Simulation summary

ωB97M-V/SMD//B3LYP-D4 with no outer waters predicts that aqueous [Fe(C10H13N2O8)(H2O)] (distorted octahedral, sextet, ligand bound by 2 amine N and 3 carboxyl O, protonated at carboxyl O; ligand, in any protonation state: ethylenediaminetetraacetate) has a min. Wiberg BO for Fe–O(carboxyl) of 0.32, a largest iron–carboxyl oxygen Wiberg bond order of 0.35, a lowest Fe–N(amino) Wiberg bond order of 0.21, a highest Wiberg bond order from Fe to the ligand's amine N of 0.25 and an iron–water Wiberg bond order (WBO) of 0.21.